Calculations on Gd2In2Se5S [Cm, no. 8] with HSE06+D3(BJ) yield a formation energy of -1.35 eV/atom.
Calculations on BaCN2 (barium cyanamide) [R-3m, no. 166] ((0001) plane strained biaxially by +1%) with PBEsol yield a volume of 20.3 Å³/atom.